DFT results

According to DD-PBE0 on HSE06 geometries, a magnesium-for-aluminum substitution next to an oxygen-for-nitrogen substitution (MgAl–ON) in aluminium nitride (charge +1, spin 1/2, about Cs symmetry, nucleus: Al with 4 N at 1.87 to 1.91 Å, 1.91 Å from the atom with the most spin, mean of 2 alike) has a quadrupole coupling eQVzz/h of ²⁷Al of 5.69 MHz and a net spin on the atom (in its Voronoi cell) of -0.005 electrons.

At the r²SCAN molecular dynamics level, the recoil ejection of F from the surface of monolayer of MoS2, then modified (added F: 2.9 per nm²) (kick along the outward normal to the F atom, which has 1 F-Mo bond to the surface and is outermost, 1.40 nm² cell at 0 K) (remark: not checked against measurements) shows an outward kinetic energy left to the F once it has escaped (estimated after a recoil of 5.591 eV) of 0.21 eV and an outward kinetic energy left to the F once it has escaped (estimated after a recoil of 7.152 eV) of 1.91 eV.

According to r²SCAN+rVV10, the band of the bend of OH bonded to Si (mixed with the Si-O stretch of OH bonded to Si; motion of the slab's own bonds; one mode per cell) at the reacting site before the step O-H* + Si(nPr)Cl3 → O-SiCl3* + C3H8 on α-cristobalite SiO2(101) with 4.9 single silanols per nm² (1.6 nm² cell) (remark: such values missed their lab check in r2SCAN+rVV10) has a harmonic wavenumber of 983 cm-1.

At the rev-vdW-DF2 level, an ordered monolayer of the thiol C12H23F3S (R-SH → RS* + ½ H2, R = 12,12,12-trifluorododecyl) on pristine NiAl(110) (3.46 molecules per nm², 2 per cell) (remark: this kind of calculation missed its lab check) shows a monolayer thickness (from the uncoated surface's top atom to the molecules', not counting H) of 12.6 Å.

According to rev-vdW-DF2, solid Ca(C11H21N2)2 (C11H21N2 has SMILES CC(=CC(C)=NC(C)C)[N-]C(C)C) (molecular crystal, space group C2/c, 6 formula units per primitive cell) has a mean Ca-N bond length of 2.362 Å, a shortest intermolecular H-H contact of 2.15 Å, a shortest intermolecular C-H contact of 2.72 Å and a shortest intermolecular C-C contact of 3.52 Å.

According to HSE06, a tin-for-hafnium substitution next to a tantalum-for-hafnium substitution (SnHf–TaHf) in monoclinic hafnium(IV) oxide in No. 14 (charge 0, spin 1/2, about C1 symmetry, nucleus: Ta with 7 O at 1.92 to 2.21 Å, part of the defect, 3.45 Å from the atom with the most spin) (remark: transition-metal guests' couplings missed their lab check; this charge is never the stable one; much of the isotropic part may be the PAW potential's error; the PAW potential made test molecules' isotropic parts too large; the orbital term is left out, and may be large; the isotropic part lacks core polarization; in a test radical the isotropic part was over 25% off the all-electron value) has an isotropic ¹⁸¹Ta hyperfine coupling a of -62.1 MHz.

According to ωB97X-D3(BJ), the pre-reaction complex of the gas-phase oxidative addition Pt(CH₃)₂ + PH₃ → PtH(CH₃)₂(PH₂) (singlet) has an entropy at 298 K and 1 bar relative to the separated reactants of -143.1 J/(mol K) and a total Hirshfeld charge on the first reactant's atoms of -0.13 e.

At the LAK on r²SCAN geometries level, a Ga atom (neighbours O at 1.86, 1.88, 1.89 and 1.92 Å; nearest metal Ga at 2.99 Å; 3.99 Å from the defect) at an O vacancy with one H 3.0 Å away (charge 0; as H on metal; the missing O was bonded to 3 Ga; the metals nearest to the vacant site are Ga at 1.2 Å, Ga at 1.8 Å, Ga at 2.5 Å, Ga at 3.1 Å and Ga at 3.2 Å) in a-Ga₂O₃ (remark: a learned potential made the glass; this form is never the stable one in HSE06) shows a net s spin on the atom (in its PAW sphere) of 0.002 electrons, a net p spin on the atom (in its PAW sphere) of 0.002 electrons and a net d spin on the atom (in its PAW sphere) of 0.001 electrons.

According to rev-vdW-DF2, the reaction AlH(acac)* → AlH* + acac* on Al/Cu-terminated η2-CuAl(001) (axes b < c < a) (acac: acetylacetonate) (remark: this method missed its lab check; a much lower path may exist; DFT didn't follow the whole path) has an activation barrier from the adsorbed reactant of 1.58 eV.

According to ωB97X-D3(BJ), the gas-phase oxidative addition Mo(C6H6)(CO)2 + CH4 → MoH(C6H6)(CH3)(CO)2 (remark: the path may end in a higher isomer of the product) has a C-H distance (broken bond, in the product) of 3.66 Å, a C-H Mayer bond order (broken bond, in the product) of 0.00, a Mo-C distance (new bond in the product) of 2.26 Å, a Mo-C Mayer bond order (new bond in the product) of 0.99, a Mo-H distance (new bond in the product) of 1.70 Å and a Mo-H Mayer bond order (new bond in the product) of 0.79.

At the r²SCAN level, an O atom (neighbours Zn at 1.95 Å (which has 5 O), In at 2.08 Å (5 O), In at 2.10 Å (5 O); 2.4 Å from the defect) at interstitial H (charge -1; as H on metal; nearest metals In at 1.9 Å, In at 2.5 Å, In at 2.5 Å, Zn at 2.5 Å and Ga at 2.7 Å) in amorphous InGaZnO_x (In/Ga/Zn molar ratio 2/1/3) (remark: such values missed their lab check; a learned potential made the glass; usually not the lowest form at this charge) shows a quadrupole coupling C_Q of ¹⁷O of 2.84 MHz and a field-gradient asymmetry η of 0.74.

At the ωB97M-V//ωB97X-D3(BJ) level, the reactant complex of the gas-phase protolysis SiH(N(CH3)2)3 + HCOOH → Si(N(CH3)2)3(OCHO) + H2 (singlet) (remark: not checked against measurements) shows an enthalpy at 298 K relative to the separated reactants of -41.3 kJ/mol.